We ran GW (G₀W₀@r2SCAN) on SnP2Se6 [R3] and found that its calculated VBM–CBM gap is 1.51 eV.
When Pt5CrO12 [P2/m] is calculated with DFT (r2SCAN), the heat of formation is -0.79 eV atom⁻¹.
When Lu4BC5 [P4/mmm, #123] is calculated with DFT (r2SCAN), the calculated VBM–CBM gap is 0.00 eV.
We ran r2SCAN+rVV10 on KLaVO4 [P4/nmm] and found that its calculated VBM–CBM gap is 0.70 eV.